| compound | symmetry | case | method | remark | calculated electronic band gap [eV] |
|---|---|---|---|---|---|
| TiGeO4 | P2/c, no. 13 | - | DD-PBE0 | - | 4.0 |
| AuP | Imma, no. 74 | - | DFT (LDA) | doubtful: the gap is so narrow that the bands may be crossed or inverted | 0.1 |
| Be5Pt | F-43m, no. 216 | under biaxial strain of -2.4% in the (001) plane | HSE12 | - | 0.4 |
| Fr6Te2SeS | P3, no. 143 | - | DD-RSH-CAM | - | 3.1 |